Computed values

| crystal | system | theory | remark | result |
|---|---|---|---|---|
| m-HfO₂ | defect pair of Nb at the Hf position and a missing O atom, charge -3, spin 1, on the O site with 3 Hf at a mean 2.08 Å, about C1 symmetry, nucleus: Hf with 7 O at 2.04 to 2.26 Å, 3.85 Å from the atom with the most spin | r²SCAN on HSE06 geometries | the ground state is unsure | net spin on the atom (in its Voronoi cell) 0.003 electrons |
| interstitial O near the a-SiO₂/a-InGaZnO₄ interface | 5.7 Å into the amorphous InGaZnO4 from interface 1, bonded to 1 In + 1 O + 1 Zn at charge +2, bonded to 2 Ga + 1 In + 1 Zn at charge -2, Fermi level at the VBM of amorphous InGaZnO4, against O2 molecules | HSE06 | one site in one model; includes a wider rearrangement of the stack; the defect moves or rebonds away from this site; not converged with the cell's size; its depth differs with its charge; not checked against measurements | formation energy (charge -2) 5.17 eV |